formula	symmetry	case	functional	remark	result
Co5 Ru1 Ta2	No. 65	-	HSE	-	calculated band gap Eg 0.00 eV
Au2 Co1 Mn2 N1 Ni3	No. 42	-	LDA	-	D(E) averaged from about 0.4 eV below to about 0.4 eV above EF 0.832 states/eV per atom; spin polarization around the Fermi energy -16.14 %; largest local magnetic moment (spin contribution) 2.943 μ_B
Au1 Pt2	No. 139	(110)-oriented surface, 7.9 Å film	optB88-vdW	-	D(E) averaged from about 0.2 eV below to about 0.2 eV above EF 1.285 states/eV per atom
In1 Se4 Y8	No. 87	(101)-oriented surface, 3.8 Å film	r²SCAN	-	surface energy 0.98 J/m²
ordered Mg₀.₂Cd₀.₈O	No. 82	-	SevenNet-l3i5 (machine-learned potential)	-	lowest zone-centre optic mode frequency (negative when imaginary) 82.31 cm⁻¹
Ag1 La8 Rh5	No. 82	Zr_La (next to 1 Ag and 2 Rh), 1 in 16	r²SCAN	doubtful	substitution energy E_sub 0.64 eV
Ag1 Cu1 F6	No. 148	(11-20)-oriented surface, 13.1 Å film	HSE	doubtful: it includes the strain energy of another functional's geometry	surface energy 0.56 J/m²
Ge1 Hf1 Mo1	No. 62	(100)-oriented surface, 10.4 Å film	r2SCAN+SOC	doubtful: it includes the strain energy of another functional's geometry	surface energy 2.87 J/m²